Calculated properties

formula, case, functional, remark, result
gas-phase reaction SiH3(NSi2H6) → SiH2 + disilazane, NSi2H6: disilylamido, ωB97M-V//PBE0-D3(BJ), not checked against measurements, ΔH(298 K) of reaction 279.7 kJ mol⁻¹; reaction free energy at 298 K and 1 bar 232 kJ mol⁻¹; reaction free energy at 500 K and 1 bar 199 kJ mol⁻¹; reaction free energy at 700 K and 1 bar 167 kJ mol⁻¹
gas-phase reaction Si(OMe)3(StBu) → Si(OMe)3(SH) + Me2C=CH2, -, ωB97M-V//PBE0-D3(BJ), not checked against measurements, ΔH(298 K) of reaction 75.8 kJ mol⁻¹; reaction free energy at 298 K and 1 bar 18 kJ mol⁻¹; reaction free energy at 500 K and 1 bar -24 kJ mol⁻¹; reaction free energy at 700 K and 1 bar -65 kJ mol⁻¹
gas-phase abstraction from Si₂H₆ by atomic hydrogen to form SiH₃SiH₂ and H₂, -, PW6B95-D3(BJ)//ωB97X-D3(BJ), -, molar reaction enthalpy ΔrH at T = 298 K -62.6 kJ mol⁻¹
gas-phase reaction Pt(acac)2 + H2O → Pt(OH)(acac) + Hacac, acac: acetylacetonato, CCSD(T)//PBE0-D3(BJ), not checked against measurements, ΔH(298 K) of reaction 213.7 kJ mol⁻¹
homogeneous gas reaction in which Nb(CH₃)₃Cl₂ and SiH₂Cl₂ swap ligands to yield Nb(CH₃)₂Cl₃ and SiH₂ClCH₃, -, r²SCAN-D4//ωB97X-D3(BJ), not checked against measurements, molar reaction enthalpy ΔrH at T = 298 K -67.7 kJ mol⁻¹
gas-phase reaction CH3CH(CH3)NH2 → CH3CHNH2 + CH3, -, r²SCAN+rVV10//PBE0-D3(BJ), -, enthalpy change for the reaction at 298 K 309.9 kJ mol⁻¹
gas-phase reaction AlH2Br → AlH + HBr, -, r²SCAN+rVV10//PBE0-D3(BJ), the same calculation in ωB97M-V missed its lab check, enthalpy change for the reaction at 298 K 297.4 kJ mol⁻¹
gas-phase reaction C2H4 → C2H2 + H2, -, r²SCAN-D4//PBE0-D3(BJ), not checked against measurements, enthalpy change for the reaction at 298 K 192.5 kJ mol⁻¹